First-principles data

r²SCAN gives La3 Ni8 Zn3 [Immm, orthorhombic] a plasma frequency of 2.70 eV, a v$_F$,rms of 2.75 ×10⁵ m/s, a ρλ of 19.7 ×10⁻¹⁶ Ω m², a min. plasma freq. of 2.14 eV, a maximum plasma frequency of 3.36 eV and a product of resistivity and electron mean free path along the most favourable axis of 13.3 ×10⁻¹⁶ Ω m². r²SCAN predicts that Bi2 Fe1 Hf4 [I4/mcm, tetragonal] has a plasma frequency of 1.91 eV, a v$_F$,rms of 2.32 ×10⁵ m/s, a ρλ of 35.1 ×10⁻¹⁶ Ω m², a min. plasma freq. of 1.58 eV, a maximum plasma frequency of 2.42 eV and a product of resistivity and electron mean free path along the most favourable axis of 21.1 ×10⁻¹⁶ Ω m².